r²SCAN gives Sr2BaCsGe4 (Pmmn, #59) (rich: Ge) an E_surf for the lowest-energy termination of the most easily formed face in the Ge-rich limit of 0.07 J m-2 and a Ge-rich-limit work function ϕ of the energetically favoured termination of the easiest-to-form face of 1.08 eV.